Computed values

PBEsol+SOC predicts that Ru at the Mo position in scheelite-type calcium molybdate (1-in-4 replacement) has a net μ_spin per cell of 1.996 Bohr magnetons, a maximum site-projected spin moment of 1.049 Bohr magnetons and a largest orbital moment magnitude on any atom of 0.056 Bohr magnetons.

PBEsol gives Pu4SO3F4 (I-42m) a mass density of 9.983 g/cm^3, a ⟨dNN⟩ of 2.383 Å, a unit-cell edge length a of 5.734 Å, a lattice parameter c of 11.46 Å, an average distance from O to its 4 nearest neighbors of 2.349 Å and an average distance from S to its 4 nearest neighbors of 2.529 Å.

HISS gives EuFeO₃(100) (Pnma) (5.3 Å thick film) (remark: not the ground state) a maximum site-projected spin moment of 5.986 Bohr magnetons.

HSE12 gives HgZn₄S₃Te₂(112̄0) (R3m) (4.1 Å thick film) a CBM depth below vacuum of 3.04 eV.